Computed values

Formula	Space group	Functional	Remark	E_rel (reference: C2/m ordering, 56% unlike pairs) [meV atom⁻¹]
Ga3PAs2	C2/c	optB88-vdW	doubtful: it includes the strain energy of another functional's geometry	-1.185